Computed values

Task: estimate the r2SCAN result for the (001) face of tetragonal scheelite VBiO<sub>4</sub> (I4<sub>1</sub>/a, No. 88) (outermost layer 2 O, subsurface BiV, from the bulk band edges).
Answer: electron affinity 5.01 eV

Q: What does HSE06 give for the (11-20) face of IrMg<sub>3</sub>O<sub>6</sub> (R-3, No. 148) (outermost layer half a plane of Mg, subsurface O, from the bulk band edges)?
A: The electron affinity is 4.96 eV.

Task: estimate the HSE06 result for the (110) face of chalcopyrite ZnGeN<sub>2</sub> (outermost layer N, subsurface ZnGe, from the bulk band edges).
Answer: electron affinity 3.70 eV

Q: What does HSE06 give for the (11-1) surface of BaCrF6 (C2/m) (ending in 2 F over BaCrF2, from the bulk band edges)?
A: The electron affinity is 6.51 eV.

Q: What does HSE06 give for the (001) surface of MgZnSi2P4 (I-4) (ending in half a plane of P over ZnSi, from the bulk band edges)?
A: The electron affinity is 4.33 eV.

Q: What does r2SCAN give for the (111) face of β-RuP<sub>4</sub> (outermost layer P, subsurface P and Ru, from the bulk band edges)?
A: The electron affinity is 4.05 eV.

Task: estimate the HSE06 result for the (1-10) face of CuLu<sub>3</sub>O<sub>6</sub> (P-1, No. 2) (outermost layer O, subsurface O and O, from the bulk band edges).
Answer: electron affinity 5.14 eV

Task: estimate the HSE06 result for the (012) face of BiN<sub>2</sub>F<sub>3</sub> (P2<sub>1</sub>/m, No. 11) (outermost layer Bi, subsurface NF, from the bulk band edges).
Answer: electron affinity 1.78 eV

Task: estimate the HSE06 result for the (001) face of FeSr<sub>2</sub>SbO<sub>6</sub> (I4/m, No. 87) (outermost layer Sr<sub>2</sub>O<sub>2</sub>, subsurface FeSbO<sub>4</sub>, from the bulk band edges).
Answer: electron affinity 0.94 eV

Task: estimate the r2SCAN result for the (010) surface of ScTaO4 (Pnc2) (ending in O over O and ScTa, from the bulk band edges).
Answer: electron affinity 4.79 eV

Task: estimate the r2SCAN result for the (001) face of Li<sub>4</sub>P<sub>2</sub>O<sub>8</sub>·4H<sub>2</sub>O (P2<sub>1</sub>/c, No. 14) (outermost layer H (out of OH), subsurface O (out of OH), O, H, H, H, O, PO, LiO, O, 2 Li, O, LiO, PO, O, H, H, H, O, OH, OH and O, from the bulk band edges).
Answer: electron affinity 2.11 eV

Task: estimate the HSE06 result for the (111) face of double perovskite MoMnBa<sub>2</sub>O<sub>6</sub> (outermost layer half a plane of Mn, subsurface BaO<sub>3</sub>, from the bulk band edges).
Answer: electron affinity 1.63 eV